ordered Ba3Mg0.5Zn0.5O4 (R32) | MACE-MPA-0 (machine-learned potential) | bulk modulus 67 GPa
Ga4NP3 (Pm-3m) | MACE-MPA-0 (machine-learned potential) | formation energy 0.14 eV per atom
AuLaO (P4/nmm) | HISS | calculated band gap 0.38 eV
ordered In2S0.5Se0.5 (C2/m), +1% (001) biaxial strain | r2SCAN meta-GGA | density of states within about 0.2 eV of the Fermi level 0.276 states/eV per atom | energy relative to the unstrained cell 0.570 meV/atom | mean in-plane stress, positive in tension 0.341 GPa
indium tantalate (F-43m) | DFT-LDA | calculated smallest direct gap 4.102 eV
Ag2Ti (Cmcm), fixed TiCu2 cell | r2SCAN meta-GGA | density of states within about 0.2 eV of the Fermi level 0.446 states/eV per atom
CaSn2Te3 (P-3m1) | GGA-PBEsol | formation energy -0.71 eV per atom
Al4BaZn3 (P4/mmm) | r2SCAN+SOC | formation energy -0.18 eV per atom
ordered Ga0.2Al0.8P0.8As0.2 (R3m) | r2SCAN meta-GGA (remark: without LO-TO splitting) | highest zone-center phonon 465 cm⁻¹
Hf3TiCN3 (Pm-3m) | r2SCAN meta-GGA | lowest optical phonon at the zone centre (negative if imaginary) 150.0 cm⁻¹
BeCd3Se4 (P-43m) | r2SCAN meta-GGA | formation energy -0.77 eV per atom
Br3HgLi (C2/m) | HSE06+D3(BJ) | calculated band gap 3.02 eV